Simulation summary

SnGe [P63mc] (at 4.5 GPa) was studied in MACE-MPA-0 (machine-learned potential), where its relative enthalpy ΔH (vs. zincblende) equals -5.82 meV atom⁻¹.